DFT results

RPBE//r²SCAN+rVV10 predicts that the reaction O-H* + AlMe3 → O-AlMe2* + CH4 (first ligand exchange) on OH/H-terminated Si(100)-(2×1) (one of each per dimer, all OH on the same side of the dimer row) (A_cell = 1.18 nm²) (remark: r2SCAN+rVV10 missed its lab check on barriers) has an E_act (adsorbed reactants → TS) of 0.40 eV, a barrier height measured from the separated reactants of 0.24 eV and a reverse activation energy relative to the adsorbed products of 1.81 eV.
optB88-vdW//r²SCAN+rVV10 gives the reaction HfCpCl3 → Hf(C5H5)Cl2* + Cl* (HfCpCl3 = trichloro(cyclopentadienyl)hafnium) on pristine Ru(0001) (in-plane cell area 1.01 nm²) (remark: r2SCAN+rVV10 missed its lab check on barriers; the adsorbed molecule has a nearly broken bond) a surface reaction barrier starting from the adsorbed state of 0.58 eV.
r²SCAN+rVV10 predicts that the reaction H* + H* → H2(g) (recombinative desorption) at two bonded surface atoms (Ge-H and Sn-H) on H-covered Ge(110) (1.36 nm² cell) (remark: this method missed its lab check on barriers; a higher saddle may lie on the way; the surface rearranged as it relaxed) has an activation barrier of 1.93 eV and a reverse activation energy from the adsorbed products of 1.01 eV.
RPBE//r²SCAN+rVV10 gives the reaction N-AlMe2* + H → N-AlMe* + CH4 (ligand's removal by a hydrogen atom; following N-H* + AlMe3 → N-AlMe2* + CH4; the grafted Al is bonded to one N and one NH2 of the surface) on AlN(10-10) with Al-NH2 and N-H surface groups, one on each top Al and N atom (in-plane supercell area 0.93 nm²) (remark: not checked against measurements) a barrier height referenced to the adsorbed state of 0.63 eV, an E_TS − E(separated reactants) of 0.61 eV and a reverse activation energy from the adsorbed products of 2.22 eV.
r²SCAN+rVV10 gives the reaction [C6H17N2Si]* + MoO2(acac)2 → acac* + [C6H17N2Si]MoO2(acac)* (MoO2(acac)2 = bis(acetylacetonato)dioxomolybdenum) at a full inhibitor layer of bis(dimethylamino)dimethylsilane (bound by SiMe2(NMe2)2 → SiC6H17N2* + ½ H2; 2.0 per nm²) on pristine Mo(110) (in-plane cell area 1.54 nm²) (remark: not checked against measurements; from a constrained structure, not a true saddle; the adsorbed precursor is ionized, so this holds only at about one per cell) a surface reaction barrier starting from the adsorbed state of 3.68 eV.
rev-vdW-DF2//r²SCAN+rVV10 predicts that the reaction OH* + Hacac → acac* + H2O (Hacac = acetylacetone (enol)) on amorphous HfO2 with 6.7 OH per 100 Å² of surface (in-plane cell area 1.19 nm²) (remark: r2SCAN+rVV10 missed its lab check on barriers; one patch of a glass that a learned potential made) has a surface reaction barrier starting from the adsorbed state of 0.40 eV and an energy of the transition state with respect to the separated reactants of -0.77 eV.
r²SCAN+rVV10 gives the reaction O-H* + (O)2SiH(NMe2)* → (O)3SiH* + HNMe2 (later ligand exchange; following O-H* + SiH(NMe2)3 → O-SiH(NMe2)2* + HNMe2 and then O-H* + O-SiH(NMe2)2* → (O)2SiH(NMe2)* + HNMe2; the grafted Si is bonded to two O of the surface) on amorphous SiO2 with 4.1×10¹⁴ OH/cm² (in-plane supercell area 1.45 nm²) (remark: this method missed its lab check on barriers; may be largely strain; one patch of a glass that a learned potential made) an activation barrier of 0.62 eV, a reverse activation energy from the adsorbed products of 0.42 eV and an energetic span δE, max(E_j − E_i) with state j after state i, desorption included of 1.78 eV.
r²SCAN+rVV10 predicts that the etch step *Zr + *OH + HCl(g) → *Zr-Cl + H2O(g) (HCl turning OH into H2O) on hydroxylated monoclinic ZrO2(-111), with 2.3 terminal OH, 2.3 bridging OH and 2.3 H2O per nm² (A_cell = 1.33 nm²) (remark: not checked against measurements; no saddle was found) has an activation energy barrier with the start of the path taken as zero of 0.00 eV and a maximum energy increase from any state to any later state along the reaction path, counting desorption of 1.19 eV.
r²SCAN+rVV10 gives the reaction Si-O + H2 → Si-H + H-O of one molecule with one Si-O bond in OSG network (SiCOH) of composition Si22C22O33H66 with as many CH3 groups as silicon atoms (at the bond with the most stable TS found) (remark: barely checked against measurements; the glass is a bond-switching model; probably about 0.2 eV too low, to judge by coupled cluster on molecules) an activation barrier ΔE‡ referenced to the molecule's most stable precursor state at the bond of 2.55 eV.
HSE06-D3(BJ)//r²SCAN+rVV10 with a CCSD(T) cluster correction gives the etch step (*N)2(*NH)Si(OH) + HCl(g) → (*N)(*NH)SiCl(OH) + *NH (HCl breaking the Si-N back bond (to *N)) on β-Si3N4(0001) slab capped with 6.0 OH/nm² and 6.0 NH/nm² (A_cell = 1.50 nm²) (remark: r2SCAN+rVV10 missed its lab check on barriers; the surface is metastable, as it has a lower form) an E_act (adsorbed reactants → TS) of 3.17 eV, an energy of the transition state with respect to the infinitely separated reactants of 2.85 eV and a reverse activation energy from an intermediate of 2.51 eV.
rev-vdW-DF2//r²SCAN+rVV10 predicts that the reaction HBpin → C6H12BO2* + H* (by C-H scission, on the surface's metal atoms; HBpin = pinacolborane) on clean TiN(100) (in-plane cell area 1.16 nm²) (remark: r2SCAN+rVV10 missed its lab check on barriers) has a surface reaction barrier starting from the adsorbed state of 2.10 eV and an energy of the transition state with respect to the separated reactants of 0.66 eV.
RPBE//r²SCAN+rVV10 predicts that the reaction C2H5* → H* + C2H4(g) (β-hydride elimination; the group's β H atom goes to a surface Ge atom that is two bonds from its site) at the two atoms of one dimer (Ge-C2H5 and Ge-H) on otherwise clean Ge(001)-2×1 (2.56 nm² cell) (remark: not checked against measurements) has an activation barrier of 1.72 eV, a reverse activation energy from the adsorbed products of 0.41 eV and an energetic span δE, max(E_j − E_i) with state j after state i, desorption included of 1.72 eV.